DFT results

LaRu2P2 (I4/mmm) by r²SCAN => volume 17.8 Å³ per atom
alpha-La2W2O9, C-on-O substitution (CO), Wyckoff position 2i (0.49, 0.15, 0.72), at the chemical potential limit that most favours the defect by r2SCAN with HSE06 band edges (remark: further charges may be stable) => formation energy with Fermi level at valence band top (charge +4) -7.62 eV, formation energy with Fermi level at valence band top (charge +3) -4.53 eV, formation energy with Fermi level at valence band top (charge +2) -2.12 eV, formation energy with Fermi level at valence band top (charge +1) 1.08 eV, formation energy with Fermi level at valence band top (charge 0) 3.92 eV, formation energy with Fermi level at valence band top (charge -1) 7.61 eV
AgRuF7 (P21/c), neutral F vacancy, site 4e at 0.03 0.62 0.73, F-rich by r2SCAN+rVV10 => unrelaxed formation energy 2.16 eV, change of net moment 1 μB
Li2MgSi (lithium magnesium silicide) (P-43m, #215), Mg monovacancy (VMg), Wyckoff 3c, x = 0, y = 0.5, z = 0.5, in the chemical potential limit that most favors the defect by r2SCAN with HSE06 band edges => formation energy with Fermi level at valence band top (charge 0) 0.10 eV, formation energy with Fermi level at valence band top (charge -1) 0.11 eV, formation energy with Fermi level at valence band top (charge -2) 0.13 eV
wurtzite GaN, Hf diffusing interstitially, 4+ charge state by r²SCAN (remark: In r2SCAN a form with the displaced host atom further from the guest, or the host further rearranged, lies up to 0.2 eV below the lowest compact form; this method missed its lab check) => migration barrier (within the (0 0 1) plane) 1.62 eV
CuGaTeS (Cc, #9), N-on-S substitution (NS), at the allowed chemical potentials that minimize its formation energy by r2SCAN with HSE06 band edges => formation energy with Fermi level at valence band top (charge 0) 2.44 eV, formation energy with Fermi level at valence band top (charge -1) 2.48 eV
Pt3Se4 (R-3m) by r2SCAN+rVV10 => formation energy -0.39 eV per atom
α-Sr3(PO4)2, Li-on-Sr substitution (LiSr), Wyckoff 6c, x = 0, y = 0, z = 0.21 by r2SCAN with HSE06 band edges (remark: further charges may be stable) => emission width at 300 K (electron capture at charge 0) 0.88 eV
corundum-type Mg4Ta2O9 (P-3c1), Al on Mg's site, site 4d at 1/3 2/3 0.31 by r2SCAN with HSE06 band edges (remark: further charges may be stable) => zero phonon line (hole capture at charge 0) 4.85 eV, relaxation energy (hole capture at charge 0) 1.24 eV, mean phonon energy (hole capture at charge 0) 72 meV, lower bound on the Huang Rhys factor (hole capture at charge 0) 17.3, classical barrier to nonradiative capture (hole capture at charge 0) 2.65 eV, emission peak if radiative (hole capture at charge 0) 3.62 eV
Sc2SeS2 (Immm, #71), Se self-interstitial (Se_i), at the allowed chemical potentials that minimize its formation energy by r2SCAN with HSE06 band edges (remark: further charges may be stable) => formation energy with Fermi level at valence band top (charge -2) 4.81 eV
Mg2CdBr6 (magnesium cadmium bromide) (P-31m, #162) by r2SCAN+rVV10 => layer thickness between outermost nuclei 3.05 Å, layer strain when freed 0.0 %, layer spacing in the crystal 6.28 Å, shortest contact between layers 3.85 Å
Sr3In2P4 (strontium indium phosphide) (Pnnm, #58) by r2SCAN+rVV10 => formation energy -1.03 eV per atom
LaCuS2 (lanthanum copper sulfide) (P21/c, #14), La self-interstitial (La_i) by r2SCAN with HSE06 band edges => unpaired electrons (charge +3) 0.00, unpaired electrons (charge +2) 1, unpaired electrons (charge +1) 0.00, unpaired electrons (charge 0) 1, unpaired electrons (charge -1) 0.00
KCdSb (potassium cadmium antimonide) (P4/nmm, #129), Cd on the K site (CdK) by r2SCAN+rVV10 with HSE06 band edges => transition level above valence band (+1/0) 0.27 eV, transition level below conduction band (+1/0) 0.10 eV, transition level above valence band (0/-1) 0.36 eV, transition level below conduction band (0/-1) 0.02 eV
Cd0.5Mn0.5Se (F-43m), random alloy by r2SCAN+rVV10 => formation energy -0.81 eV per atom
Mg3SeS2 (Immm, #71) by r²SCAN => computed band gap 2.97 eV